First-principles data

r2SCAN+U run on FeF3 (P-62c, No. 190) finished: misfit strain for the best symmetry-preserving match to Ni(111) = 4.3 %, MCIA on the nickel (111) substrate for mismatch up to 2% = 131 Å², misfit strain for the best simple lattice match to Ni(111) = 4.3 %